{"compound": "amorphous HfO2 film surface with an areal OH density of 6.7/nm²", "system": "reaction [C4H10N]* + HfCp(NMe2)3 → NMe2* + [C4H10N]Hf(C5H5)(NMe2)2 (HfCp(NMe2)3 = (cyclopentadienyl)tris(dimethylamido)hafnium) at a full inhibitor layer of butylamine (bound by BuNH2 + OH* → C4H10N* + H2O; 4.2 per nm²), less one molecule per cell,, cell footprint 1.19 nm²", "method": "HSE06-D3(BJ)//r²SCAN+rVV10", "remark": "not checked against measurements; one patch of a glass that a learned potential made", "reaction energy including product desorption, relative to the separated reactants [eV]": 0.32}
{"compound": "4H-SiC", "system": "vanadium at the carbon position, polytype 4H, cubic-like (k) C position, uncharged, 3 unpaired e⁻, V displaced on relaxation to an interstitial-like position next to the vacated site, 1E20 defects/cm3", "method": "PBEsol (partly with r²SCAN force constants) + T-matrix and Boltzmann transport", "remark": "the same calculation in r2SCAN missed its lab check; leaves out scattering by the defect's spin or reorientation; from a small supercell, whose images affect the defect strongly", "average phonon-defect scattering rate at 2 THz [ns⁻¹]": 0.63, "average phonon-defect scattering rate at 3 THz [ns⁻¹]": 4.3, "average phonon-defect scattering rate at 4 THz [ns⁻¹]": 27, "average phonon-defect scattering rate at 6 THz [ns⁻¹]": 190, "average phonon-defect scattering rate at 8 THz [ns⁻¹]": 210, "average phonon-defect scattering rate at 12 THz [ns⁻¹]": 180}
{"compound": "InH2⁺ + Cl + 2e⁻ channel in electron ionization of gaseous InH2Cl", "method": "B2GP-PLYP-D3(BJ)//ωB97X-D3(BJ)", "remark": "not checked against measurements", "0 K thermochemical threshold energy [eV]": 10.82}
{"compound": "*C2H5 → *C2H4 + *H on NbSi2(10-12) (Si-terminated)", "method": "r²SCAN+rVV10//rev-vdW-DF2", "remark": "the same calculation in rev-vdW-DF2 missed its lab check; the barrier may be too low, as DFT didn't follow the whole path", "energy barrier for the surface reaction from the adsorbed initial state [eV]": 1.61}